DFT results

Formula  Case  Functional  Remark  Oxygen K-edge photoabsorption onset (defined by σ reaching 0.25 Mb) [eV]  O K-edge XAS centroid (528–548 eV) [eV]  Position of the 1st of 3 absorption peaks at the O K edge [eV]  Energy of the 2nd of 3 maxima in the oxygen K-edge X-ray absorption spectrum [eV]  O K-edge XANES peak position (peak 3 of 3) [eV]
amorphous InGaZnO4 quenched at 270 K/ps  O atom (neighbours Zn at 2.05 Å (which has 4 O), In at 2.13 Å (5 O), In at 2.14 Å (5 O), In at 2.24 Å (5 O)), quenched sample no. 8, free of defects, convolved with a 1 eV broadening function, energies calibrated on the observed peak of ZnO  r²SCAN with half a core hole  such values missed their lab check; a learned potential made the glass  531.72  538.16  533.5  537.9  542.8